Q: What does rev-vdW-DF2 give for a single Cl adatom on bare wurtzite ZnO(10-10) (remark: not checked against measurements)?
A: The adatom binding energy relative to the free atom (negative = bound) is -2.098 eV.

Task: estimate the r2SCAN meta-GGA result for a Zn atom (bonded to 4 O; 3.00 Å from the defect) at an O vacancy with one H 3.1 Å away (charge -1; as H on metal; the missing O was bonded to 3 Ga; the metals nearest to the vacant site are Ga at 1.6 Å, Ga at 2.3 Å, Ga at 2.6 Å, Ga at 3.0 Å and Zn at 3.2 Å) in a-In–Ga–Zn–O with cation ratio In:Ga:Zn = 1:4:1 (remark: such values missed their lab check; a learned potential made the glass; it may ionize in a larger cell; metals trap two of the electrons, and in HSE06 such forms are almost never as stable as charge +1; includes a lasting rearrangement of the glass; the sign means little, as η is near 1).
Answer: nuclear quadrupole coupling constant C_Q of ⁶⁷Zn -10.1 MHz and EFG tensor asymmetry 0.92

Q: What does r2SCAN + one-dimensional multiphonon theory with HSE06 coupling give for S on N's site next to a vacancy of Ga in wurtzite GaN (space group P63mc) (net spin 1 μB at charge -1 and 0 μB at charge -2) (remark: such values missed their lab check badly, and real capture can be far faster)?
A: The direct multiphonon electron capture cross-section at 300 K, charge state -1 is 7.1e-20 cm².

Task: estimate the RPBE result for Cl in fcc Cu: grain-boundary diffusion, Σ9 (114)[1-10] symmetric tilt (remark: the same calculation in r2SCAN missed its lab check).
Answer: ΔE_sub of Cl relative to the most stable Cl state there 0.00 eV, relative stability of the Cl_Cu–V_Cu pair (energy above the most stable Cl state there) 0.21 eV and ΔE_int for Cl (interstitial or interstitialcy, relative to the most stable Cl state there) 0.67 eV